Computed values

According to r²SCAN, a randomly substituted solid solution of In0.625V0.375N in P6_3mc (remark: The cell didn't keep the structure that is given, since its atoms moved up to 0.9 Å from their sites, so its values are those of a distorted form) has a mean absolute spin magnetic moment within V atomic spheres of 1.02 Bohr magnetons.
At the r2SCAN+U level, a randomly substituted solid solution of V1.5Cr0.5WO6 in P4_2/mnm shows a mean absolute spin magnetic moment within V atomic spheres of 1.50 Bohr magnetons and a mean absolute spin magnetic moment within Cr atomic spheres of 2.42 Bohr magnetons.
At the r²SCAN level, a randomly substituted solid solution of Sr4Ir0.5Pd0.5O6 in R-3c shows a mean absolute spin magnetic moment within Ir atomic spheres of 0.47 Bohr magnetons.
According to r²SCAN, a random alloy of Ba2Ir0.267Sn0.733O4 in I4/mmm has a mean absolute spin magnetic moment within Ir atomic spheres of 0.46 Bohr magnetons.
At the r2SCAN+U level, a randomly substituted solid solution of Co0.75Zn0.25TiO3 in R-3 shows a mean absolute spin magnetic moment within Co atomic spheres of 2.59 Bohr magnetons.
According to r²SCAN, a randomly substituted solid solution of B0.733Ni0.267As in F-43m has a mean absolute spin magnetic moment within Ni atomic spheres of 0.06 Bohr magnetons.
According to r2SCAN+U, a randomly substituted solid solution of CaV1.75Al0.25O4 in P2_1/c has a mean absolute spin magnetic moment within V atomic spheres of 1.50 Bohr magnetons.
At the r²SCAN level, a randomly substituted solid solution of Sr1.3Ca0.7CuO3 in Immm shows a mean absolute spin magnetic moment within Cu atomic spheres of 0.46 Bohr magnetons.
At the r²SCAN level, a randomly substituted solid solution of Mn0.75Sc0.25Pd in P4/mmm shows a mean absolute spin magnetic moment within Mn atomic spheres of 4.14 Bohr magnetons and a mean absolute spin magnetic moment within Sc atomic spheres of 0.12 Bohr magnetons.
At the r²SCAN level, a randomly substituted solid solution of HfMnAl in P6_3/mmc shows a mean absolute spin magnetic moment within Hf atomic spheres of 0.18 Bohr magnetons and a mean absolute spin magnetic moment within Mn atomic spheres of 3.14 Bohr magnetons.
At the r2SCAN+U level, a randomly substituted solid solution of LaTi0.75Co0.25O3 in Pnma shows a mean absolute spin magnetic moment within Ti atomic spheres of 0.38 Bohr magnetons and a mean absolute spin magnetic moment within Co atomic spheres of 2.41 Bohr magnetons.
At the r²SCAN level, a randomly substituted solid solution of Sc1.5Gd0.5O3 in Ia-3 shows a mean absolute spin magnetic moment within Gd atomic spheres of 6.82 Bohr magnetons.
According to r2SCAN+rVV10, a randomly substituted solid solution of V1.5Ru0.5O5 in Pmmn has a mean absolute spin magnetic moment within Ru atomic spheres of 0.36 Bohr magnetons.
At the r²SCAN level, a randomly substituted solid solution of V0.75Mo0.25P4 in C2/c shows a mean absolute spin magnetic moment within Mo atomic spheres of 0.16 Bohr magnetons and a mean absolute spin magnetic moment within V atomic spheres of 1.52 Bohr magnetons.
At the r²SCAN level, a random alloy of Fe0.5Nb0.5B in Cmcm shows a mean absolute spin magnetic moment within Fe atomic spheres of 2.47 Bohr magnetons.
At the r²SCAN level, a randomly substituted solid solution of CuW0.875Mo0.125O4 in P-1 shows a mean absolute spin magnetic moment within Cu atomic spheres of 0.68 Bohr magnetons and a mean absolute spin magnetic moment within O atomic spheres of 0.05 Bohr magnetons.
According to r2SCAN+U, a randomly substituted solid solution of Ni0.125Mg0.875MoO4 in P2/c has a mean absolute spin magnetic moment within Ni atomic spheres of 1.70 Bohr magnetons.
According to r²SCAN, a randomly substituted solid solution of Ga0.75Fe0.25As in F-43m has a mean absolute spin magnetic moment within Fe atomic spheres of 3.39 Bohr magnetons.
At the r2SCAN+U level, a randomly substituted solid solution of MgV1.5Al0.5O4 in I4_1/a shows a mean absolute spin magnetic moment within V atomic spheres of 1.51 Bohr magnetons.
According to r²SCAN, a randomly substituted solid solution of Cr0.5Nb1.5GaC in P6_3/mmc has a mean absolute spin magnetic moment within Cr atomic spheres of 1.97 Bohr magnetons.
At the r²SCAN level, a randomly substituted solid solution of Al0.5Pd0.5F3 in R-3c shows a mean absolute spin magnetic moment within Pd atomic spheres of 0.65 Bohr magnetons.
According to r2SCAN+U, a random alloy of Cr0.25Ru0.75O2 in P42/mnm has a mean absolute spin magnetic moment within Ru atomic spheres of 0.94 Bohr magnetons, a mean absolute spin magnetic moment within Cr atomic spheres of 2.23 Bohr magnetons and a mean absolute spin magnetic moment within O atomic spheres of 0.08 Bohr magnetons.
At the r²SCAN level, a randomly substituted solid solution of Ni0.492Ir0.508 in Fm-3m shows a mean absolute spin magnetic moment within Ir atomic spheres of 0.27 Bohr magnetons and a mean absolute spin magnetic moment within Ni atomic spheres of 0.72 Bohr magnetons.
According to r²SCAN, a randomly substituted solid solution of Co0.492Au0.508 in Fm-3m has a mean absolute spin magnetic moment within Co atomic spheres of 2.06 Bohr magnetons.